Computed values

compound & symmetry & case & functional & density of states within about 0.4 eV of the Fermi energy [states/eV per atom] \\
\hline
Cu2Al9 & P21/c, #14 & [010]–[100] shear strain: +2.25% & AM05 & 0.341 \\